Calculated properties

Crystal	System	Functional	Remark	Result
α-cristobalite SiO2(101) with 4.9 single silanols per nm²	C atom (in C13H17HfO4; bonded to H, O and 2 C) of the adsorbed product of the step O-Hf(MeCp)2(OMe)* + O3 → O-Hf(MeCp)(OMe)(MeCpO3)* (earlier: Hf(MeCp)2Me(OMe) binds at O-H and loses Me as CH4), coverage 0.61 per nm²	PBEsol ΔSCF on r²SCAN+rVV10 geometries	not checked against measurements; the product may have lower forms	core-level C 1s binding-energy shift (relative to C bonded to H, 2 C and Hf in gaseous Hf(MeCp)2Me(OMe), a mean over 4 such atoms) 1.94 eV
hydroxylated (1̄11) face of monoclinic-phase HfO₂ bearing 2.3 terminal and 2.3 bridging OH groups per square nanometer	C atom (in C12H29N3Ta; bonded to N and 3 C) of the adsorbed product of the step O-H* + Ta(NtBu)(NEt2)3 → O-Ta(NtBu)(NEt2)2* + HNEt2, coverage 0.76 per nm²	r²SCAN ΔSCF on r²SCAN+rVV10 geometries	not checked against measurements; the product may have lower forms	core-level C 1s binding-energy shift (relative to C bonded to N and 3 C in gaseous Ta(NtBu)(NEt2)3) -0.15 eV; initial-state part of the C 1s shift (relative to C bonded to N and 3 C in gaseous Ta(NtBu)(NEt2)3) 0.89 eV; final-state (screening) part of the C 1s shift (relative to C bonded to N and 3 C in gaseous Ta(NtBu)(NEt2)3) -1.04 eV
a-Si₃N₄ with 4.3 NH₂/nm² and 4.3 NH/nm²	C atom (in a molecule with no bond to the surface; bonded to 2 H and 2 C; 1.5 Å above the adsorbate-free surface's top heavy atom) of intact adsorbed Ru(EtCp)2, coverage 0.86 per nm²	r²SCAN ΔSCF on r²SCAN+rVV10 geometries	not checked against measurements; one small patch, and a learned potential made the glass; the surface is metastable, as it has a lower form	core-level C 1s binding-energy shift (relative to C bonded to 2 H and 2 C in gaseous Ru(EtCp)2) -1.44 eV; initial-state part of the C 1s shift (relative to C bonded to 2 H and 2 C in gaseous Ru(EtCp)2) -0.49 eV; final-state (screening) part of the C 1s shift (relative to C bonded to 2 H and 2 C in gaseous Ru(EtCp)2) -0.95 eV
bare Ru(0001) surface	C atom (in C8H20N2Si; bonded to 3 H and C; C-C 1.53 Å; one of 3 alike) of reacted SiH2(NHtBu)2 (split into C8H21N2Si (on Ru) and H (on Ru)), coverage 0.63 per nm²	PBEsol ΔSCF on r²SCAN+rVV10 geometries	not checked against measurements; other products may be lower; a charge-transfer final state, so the main line may lie higher	core-level C 1s binding-energy shift (relative to C bonded to 3 H and C in gaseous SiH2(NHtBu)2, after adding the adsorbate-free surface's work function) -0.38 eV